Crystal	System	Functional	Remark	Result
interstitial Ti atom close to the interface between SiO2 and Si(001) (model no. 2)	1.0 Å into the Si from interface 1, bonded to 3 O + 1 Si at charge +2, bonded to 3 O + 1 Si at charge -1	hybrid DFT (HSE06)	one site in one model	+1/-1 CTL with respect to the VBM of Si 0.84 eV; energy from the +1/-1 defect level up to the conduction band minimum of silicon 0.29 eV; defect level (+1/-1) above EV of a-SiO2 4.60 eV; E_CBM(a-SiO2) − ε(+1/-1) 2.87 eV
Ge on Si's site near the interface of HfO2/SiO2 on Si(001)	1.2 Å into the amorphous SiO2 from interface 2, the first interface of SiO2 with HfO2, at a site bonded to 4 O	DFT (r2SCAN)	one site in one model; includes a wider rearrangement of the stack; the same calculation in HSE06 missed its lab check	0/-2 CTL with respect to the VBM of Si 0.38 eV